crystal	space group	system	method	mean nearest-neighbor separation [Å]	slab thickness between the outermost nuclei [Å]	separation of the closest pair of atoms [Å]
Pt3Ge2	Cmcm	(100) surface, 5.3 Å film	GGA-PBE	2.527	3.429	2.450